Task: estimate the r2SCAN+rVV10 result for C13H12N2O3 (P-1).
Answer: hole effective mass at 5° from [110] 5.5 m0 and hole effective mass at 8° from [1−10] 22 m0

Task: estimate the DFT (r2SCAN) result for CrTi3P6O24 (R3).
Answer: ab-plane hole mass 12 m0 and m*h,∥c 5.4 m0

Q: What does r2SCAN+U give for NiSrF4 (Cmc2_1)?
A: The m*h,∥c is 5.9 m0.

Q: What does r2SCAN+rVV10 give for Cs3NaNp3S8 (R-3m)?
A: The ab-plane hole mass is 3.2 m0 and the m*h,∥c is 17 m0.

Q: What does r2SCAN+rVV10 give for Ca3K2Br8 (C2/m)?
A: The effective mass of holes in the b direction is 3.8 m0, the m*h,∥c is 12 m0 and the hole effective mass along a* is 28 m0.

Task: estimate the DFT (r2SCAN) result for PtBaF (R-3m).
Answer: ab-plane hole mass 0.69 m0

Task: estimate the DFT (r2SCAN) result for AcOCl (actinium oxychloride) (P4/nmm).
Answer: ab-plane hole mass 1.8 m0 and m*h,∥c 17 m0

Q: What does r2SCAN+U give for MnPO4 (manganese(III) phosphate) (C2/c)?
A: The hole eff. mass (18° from ab-plane normal) is 10 m0, the effective mass of holes in the b direction is 17 m0 and the hole mass 18° off the a-axis is 26 m0.

Task: estimate the r2SCAN+rVV10 result for PdRbI2Br6 (P1).
Answer: hole effective mass at 14° from [111] 1.9 m0, hole effective mass at 12° from [1−11] 2.0 m0 and hole effective mass at 33° from [10−1] 25 m0

Task: estimate the r2SCAN+rVV10 result for BSeCl (C2/m).
Answer: effective mass of holes in the b direction 0.45 m0, hole effective mass at 11° from the c axis 3.0 m0 and mh at 11° to the (100) plane normal 8.0 m0

Task: estimate the DFT (r2SCAN) result for YSbO4 (C2/c).
Answer: hole effective mass at 9° from the c axis 2.5 m0, effective mass of holes in the b direction 4.0 m0 and mh at 9° to the (100) plane normal 6.4 m0

Q: What does r2SCAN+U+rVV10 give for MnCaNa2Cl6 (R3)?
A: The ab-plane hole mass is 8.0 m0 and the m*h,∥c is 5.5 m0.

Q: What does r2SCAN+U+rVV10 give for VF4 (vanadium tetrafluoride) (Pbam)?
A: The m*h,∥c is 2.8 m0.

Task: estimate the r2SCAN+rVV10 result for Ag2MnGeTe4 (I-42m).
Answer: ab-plane hole mass 0.80 m0 and m*h,∥c 0.77 m0

Task: estimate the DFT (r2SCAN) result for ZnMg2Sb2 (P3m1).
Answer: ab-plane hole mass 0.71 m0 and m*h,∥c 0.68 m0

Task: estimate the r2SCAN+rVV10 result for XeF2N2O4 (P-1).
Answer: hole effective mass at 15° from [011] 0.98 m0, hole effective mass at 16° from [1−11] 3.4 m0 and hole mass 17° off the a-axis 8.2 m0

Q: What does r2SCAN+rVV10 give for Mo3WS8 (P-6m2)?
A: The ab-plane hole mass is 0.69 m0 and the m*h,∥c is 2.6 m0.

Task: estimate the r2SCAN+rVV10 result for Sn2PbI6 (R-3m).
Answer: ab-plane hole mass 2.8 m0 and m*h,∥c 2.3 m0

Task: estimate the r2SCAN+rVV10 result for hcp xenon.
Answer: ab-plane hole mass 3.8 m0 and m*h,∥c 3.4 m0

Q: What does r2SCAN+U give for NbCo2Sr3O9 (C2)?
A: The hole effective mass at 12° from [10−1] is 0.44 m0, the effective mass of holes in the b direction is 1.4 m0 and the hole effective mass at 7° from [101] is 4.3 m0.

Q: What does r2SCAN+rVV10 give for C16H24AgKN4O12 (I4/m)?
A: The ab-plane hole mass is 18 m0 and the m*h,∥c is 5.4 m0.

Q: What does DFT (r2SCAN) give for K2MgSe2O6 (R-3m)?
A: The ab-plane hole mass is 5.8 m0 and the m*h,∥c is 8.5 m0.

Q: What does DFT (r2SCAN) give for Mg12Ba2Si7 (P-3)?
A: The ab-plane hole mass is 1.8 m0 and the m*h,∥c is 0.30 m0.

Q: What does r2SCAN+rVV10 give for PdHgRb2Cl6 (I4/mmm)?
A: The ab-plane hole mass is 1.7 m0 and the m*h,∥c is 0.52 m0.

Task: estimate the r2SCAN+rVV10 result for CaBi2S4 (R-3m).
Answer: ab-plane hole mass 0.93 m0 and m*h,∥c 2.3 m0

Task: estimate the r2SCAN+rVV10 result for C10H10N4O2S2 (P-1).
Answer: mh* (7° from b) 2.3 m0 and hole mass 10° off the a-axis 11 m0

Task: estimate the DFT (r2SCAN) result for IrRbPoO6 (P312).
Answer: ab-plane hole mass 0.71 m0

Task: estimate the r2SCAN+rVV10 result for Ag3Co(NH3)2(CN)6 (C2/c).
Answer: hole effective mass along [100] 2.2 m0, hole effective mass perpendicular to the ab plane 6.0 m0 and effective mass of holes in the b direction 8.3 m0

Q: What does DFT (r2SCAN) give for BeNa2SiO4 (P2_1/c)?
A: The hole effective mass at 8° from [10−1] is 4.5 m0, the effective mass of holes in the b direction is 7.7 m0 and the hole effective mass at 12° from [101] is 14 m0.

Task: estimate the r2SCAN+U result for CeCmCl5 (P2_1/m).
Answer: hole effective mass along [100] 2.3 m0 and effective mass of holes in the b direction 4.8 m0

Task: estimate the DFT (r2SCAN) result for Rh2BaSi9 (C2/c).
Answer: effective mass of holes in the b direction 0.17 m0, hole eff. mass (17° from ab-plane normal) 0.98 m0 and hole mass 17° off the a-axis 1.4 m0

Q: What does DFT (r2SCAN) give for Ta6RaO16 (Amm2)?
A: The hole effective mass along [100] is 1.4 m0, the m*h,∥c is 2.9 m0 and the effective mass of holes in the b direction is 13 m0.